Calculated properties

crystal  space group  theory  result  experimental value
LiMnRuBr6  C2  r2SCAN+U+rVV10  ΔE_f -0.94 eV per atom  -
K₂WO₃S  C2/m, No. 12  HSE06  net spin moment 0.00 μB/atom  -
KNaCuAu3  R3m  r2SCAN  net spin moment 0.00 μB/atom  -
FeSi2  Cmce  HSE06  theoretical band gap E_g 1.60 eV  band gap 0.85 eV (β, direct, approximate)